(100) chalcostibite copper antimony disulfide surface, 15.0 Å thick film by GGA-PBEsol -> ionisation energy 5.10 eV [experiment: CuSbS2 (Pnma): ionisation energy = 4.98 eV (thermally treated, after in vacuo surface cleaning, residual Na and oxide, XPS)]